Calculated properties

- RbHgGaF$_{6}$ (P312, no. 149), V$_\text{F}^{0}$ defect, 27 atoms per supercell: DFT-HSE06 theoretical largest spacing between adjacent energy levels near the Fermi level 2.789 eV, theoretical HOMO-LUMO energy gap ΔE$_{HL}$ 1.405 eV, net spin magnetization integrated over the cell 1 Bohr magnetons, highest spin moment of any atom 0.315 Bohr magnetons
- (100)-oriented Rb$_{2}$NiBr$_{5}$ surface (I4mm, no. 107), 18.6 Å thick layer: DFT-r2SCAN VBM depth below vacuum 6.46 eV